When C3H9Br2N (space group P21/c) is calculated with r²SCAN+rVV10, the electron density of states mass is 4.0 m_e, the effective density of conduction states at 300 K is 2e+20 per cm³, the distance to the next conduction band is 0.00 eV, the hole mass is 8.2 m_e, the hole density of states mass is 13 m_e and the effective density of valence states at 300 K is 1.2e+21 per cm³.
We ran r²SCAN+rVV10 on C6H9Br2IN2 (space group P-1) and found that its electron density of states mass is 8.8 m_e, its effective density of conduction states at 300 K is 6.5e+20 per cm³, its distance to the next conduction band is 0.33 eV, its hole mass is 6.7 m_e, its hole density of states mass is 9.6 m_e and its effective density of valence states at 300 K is 7.5e+20 per cm³.
When C7H3KN2O6 (space group C2/c) is calculated with r²SCAN+rVV10, the electron density of states mass is 6.0 m_e, the effective density of conduction states at 300 K is 3.7e+20 per cm³, the distance to the next conduction band is 0.12 eV, the hole mass is 44 m_e, the hole density of states mass is 21 m_e and the effective density of valence states at 300 K is 2.3e+21 per cm³.
We ran r2SCAN on NaY(BH4)4 (space group C2221) and found that its electron density of states mass is 2.4 m_e, its effective density of conduction states at 300 K is 9.5e+19 per cm³, its distance to the next conduction band is 0.00 eV, its hole mass is 6.1 m_e, its hole density of states mass is 14 m_e and its effective density of valence states at 300 K is 1.3e+21 per cm³.
When NiSn2F6 (space group C2/c) is calculated with r²SCAN+U, the electron density of states mass is 1.7 m_e, the effective density of conduction states at 300 K is 5.6e+19 per cm³, the distance to the next conduction band of its spin is 0.21 eV, the hole mass is 4.3 m_e, the hole density of states mass is 8.2 m_e and the effective density of valence states at 300 K is 5.9e+20 per cm³.
We ran r2SCAN on CsEuCr2O8 (space group P-3m1) and found that its electron density of states mass is 6.7 m_e, its effective density of conduction states at 300 K is 4.3e+20 per cm³, its distance to the next conduction band of its spin is 2.00 eV, its distance to the conduction bottom of the other spin is 2.08 eV, its hole mass is 14 m_e and its hole density of states mass is 12 m_e.
We ran r2SCAN on SnGeO3 (space group R-3) and found that its electron density of states mass is 1.0 m_e, its effective density of conduction states at 300 K is 2.6e+19 per cm³, its distance to the next conduction band is 0.68 eV, its hole mass is 1.3 m_e, its hole density of states mass is 1.3 m_e and its effective density of valence states at 300 K is 3.8e+19 per cm³.
When CsScSiS4 (space group P2_1/m) is calculated with r²SCAN+rVV10, the electron density of states mass is 2.1 m_e, the effective density of conduction states at 300 K is 7.6e+19 per cm³, the distance to the next conduction band is 0.26 eV, the hole mass is 1.3 m_e, the hole density of states mass is 5.5 m_e and the effective density of valence states at 300 K is 3.2e+20 per cm³.
When C34H26O4 (space group P-1) is calculated with r²SCAN+rVV10, the electron density of states mass is 4.5 m_e, the effective density of conduction states at 300 K is 2.4e+20 per cm³, the distance to the next conduction band is 0.22 eV, the hole mass is 3.9 m_e, the hole density of states mass is 5.8 m_e and the effective density of valence states at 300 K is 3.5e+20 per cm³.
When RbVS2 (space group C2/c) is calculated with r²SCAN+rVV10, the electron density of states mass is 7.1 m_e, the effective density of conduction states at 300 K is 4.7e+20 per cm³, the distance to the next conduction band of its spin is 0.00 eV, the hole mass is 3.4 m_e, the hole density of states mass is 6.4 m_e and the effective density of valence states at 300 K is 4.1e+20 per cm³.
When C4H8Cl2N8Zn (space group P-1) is calculated with r²SCAN+rVV10, the electron density of states mass is 4.7 m_e, the effective density of conduction states at 300 K is 2.5e+20 per cm³, the distance to the next conduction band is 0.02 eV, the hole mass is 19 m_e, the hole density of states mass is 8.9 m_e and the effective density of valence states at 300 K is 6.7e+20 per cm³.
When MnI2·2H2O (space group C2/m) is calculated with r²SCAN+U+rVV10, the electron density of states mass is 2.7 m_e, the effective density of conduction states at 300 K is 1.1e+20 per cm³, the distance to the next conduction band of its spin is 0.11 eV, the hole mass is 1.3 m_e, the hole density of states mass is 3.6 m_e and the effective density of valence states at 300 K is 1.7e+20 per cm³.